Calculated properties

gas-phase ion-pair formation e⁻ + CH2NHMe → CH2=NH⁺ + CH3⁻ + e⁻, parent molecule: methylaminomethyl radical | CCSD(T)//ωB97X-D3(BJ) (remark: not checked against measurements) | reaction threshold energy from thermochemistry at 0 K 10.61 eV
amorphous InGaZnO4 (a-InGaZnO4), O atom (neighbours Zn at 1.92 Å (which has 4 O), In at 2.09 Å (5 O), In at 2.13 Å (5 O); 2.6 Å from the defect) at an O vacancy (charge +1; the missing O was bonded to 2 In, 1 Ga and 1 Zn; nearest metals In at 1.8 Å, In at 2.1 Å, Ga at 2.1 Å, Zn at 2.7 Å and In at 3.1 Å) | HSE06 on r²SCAN geometries (remark: not checked against measurements; a learned potential made the glass) | Fermi contact coupling A_iso of ¹⁷O -86.0 MHz | smallest-magnitude principal value of the ¹⁷O hyperfine tensor -76.0 MHz | principal ¹⁷O HFCC (middle in magnitude) -77.0 MHz | principal value of A(¹⁷O) with the largest magnitude -105 MHz
vacuum-separated Hf0.5Zr0.5O2 (110) slab containing 8 cation planes and constructed from the non-centrosymmetric orthorhombic structure (space group Pca2_1), 3 HF adsorbed for every 37 Å² of each face, alternately stacked Hf and Zr planes, polar direction parallel to c | r²SCAN on r²SCAN+rVV10 geometries (remark: not checked against measurements) | surface energy per unit area (mean of both faces, relative to the crystal and free HF at 0 K) -1.1 J/m2 | E_form from bulk monoclinic P21/c and free molecular HF at 0 K -252.2 meV per cation | polymorph energy of the bulk from which the slab was cut, measured from the monoclinic (P21/c) bulk 55.3 meV per cation | ΔE per adsorbed HF with respect to the clean film (negative when adsorption is favored) -2.139 eV
hydroxylated m-HfO2(-111) with terminal and bridging OH coverages of 2.3 and 2.3 nm⁻², surface O atom (bonded to 2 Hf, and to Ta of the adsorbate; 0.6 Å below the adsorbate-free surface's top heavy atom) beside intact adsorbed TaCl5, areal coverage of 0.76 per square nanometer | PBEsol ΔSCF on r²SCAN+rVV10 geometries (remark: its lab check passed, but had no case like this; a bond of the surface opens) | binding energy Eb of the oxygen 1s level with respect to the vacuum level of the surface without adsorbates (calibrated to one measured line) 535.96 eV | XPS chemical shift of O 1s from the substrate component 0.61 eV
an isolated pair of neutral Ba and Hg atoms, lowest electronic state found, spin-unrestricted | scalar-relativistic r²SCAN | Nα − Nβ at R = 0.9 Å 2 | Nα − Nβ at R = 1 Å 2 | Nα − Nβ at R = 1.1 Å 2 | Nα − Nβ at R = 1.2 Å 2 | Nα − Nβ at R = 1.3 Å 2 | Nα − Nβ at R = 1.4 Å 2
indium zinc oxide (amorphous, 1 In per 1 Zn), O atom (bonded to 2 In and 2 Zn at 2.00 to 2.33 Å), quenched structure 1, no defects | HSE06 on r²SCAN geometries (remark: such values missed their lab check; a learned potential made the glass) | C_Q(¹⁷O) 1.93 MHz
rutile titania, fluorine substitutional on oxygen (F_O), charge 0, spin 1/2, about Cs symmetry, nucleus: O with 3 Ti at 1.88 to 2.02 Å, 2.02 Å from the atom with the most spin | PBEsol on HSE06 geometries | ¹⁷O A_iso 5.02 MHz | oxygen-17 anisotropic hyperfine constant b, defined by A∥ = a + 2b -2.15 MHz | ∫(ρ↑ − ρ↓) dV over the atom's Voronoi cell 0.012 electrons
vanadium mononitride (P-6m2, hexagonal), aluminum interstitial (Al_i) | DFT (r2SCAN) (remark: a structure wasn't relaxed in its final electronic state) | partial charge on aluminum from Bader analysis 1.84 e | local magnetic moment on Al 0.0 μB | relaxation volume ΔV_rel 15.6 Å3 | closest Al-N contact 1.73 Å | closest Al-V contact 2.22 Å